## monoclinic CeIn<sub>2</sub>GaBr<sub>6</sub> [P2<sub>1</sub>/c]
r²SCAN+U results
formation energy: -1.29 eV per atom

## hexagonal Y<sub>2</sub>Ir<sub>9</sub>B<sub>6</sub> [P6/mmm]
r2SCAN results
formation energy: -0.66 eV per atom

## monoclinic Cs<sub>3</sub>GaSe<sub>3</sub> [P2<sub>1</sub>/c]
r²SCAN+rVV10 results
formation energy: -1.31 eV per atom

## monoclinic Tl<sub>2</sub>AgHg<sub>2</sub>Br<sub>8</sub> [C2/m]
r²SCAN+rVV10 results
formation energy: -0.63 eV per atom

## orthorhombic ThCoGe [Cmcm]
r2SCAN results
formation energy: -0.57 eV per atom

## orthorhombic Np<sub>3</sub>Se<sub>5</sub> [Pnma]
r2SCAN results
formation energy: -1.86 eV per atom

## triclinic Na<sub>7</sub>In<sub>3</sub>Se<sub>8</sub> [P-1]
r²SCAN+rVV10 results
formation energy: -1.10 eV per atom

## rhombohedral barium orthotellurate [R-3]
r2SCAN results
formation energy: -2.48 eV per atom